Simulation summary

r²SCAN predicts that Clᵢ in PtSi (Pnma) (displacing one Pt atom from its lattice site) (remark: not checked against measurements; the crystal distorts easily, so it may depend on the cell; may depend on the cell's size) has a formation energy relative to that of Cl's most stable site (extreme Pt-rich limit, where a native defect costs no energy) of 2.76 eV, a formation energy relative to that of Cl's most stable site (extreme Si-rich limit, where a native defect costs no energy) of 2.36 eV and a formation energy relative to that of Cl's most stable site (chemical potentials midway between their two extremes) of 2.48 eV.